Calculated properties

Task: estimate the r2SCAN ΔSCF on r2SCAN+rVV10 geometries result for a surface O atom (bonded to 2 H and Zn; donating an H bond to Cl, donating an H bond to O; 0.7 Å above the adsorbate-free surface's top heavy atom) beside reacted SiHCl3 (split into Cl2HSi (on O) and Cl (on Zn)) on hydroxylated wurtzite ZnO(0001), with 5.6 bridging OH per nm² (coverage 0.92 per nm²) (remark: its lab check passed, but had no case like this; the slab has an unscreened polarization field; other products may be lower).
Answer: final-state (screening) contribution to the O 1s binding energy shift from the substrate line 1.84 eV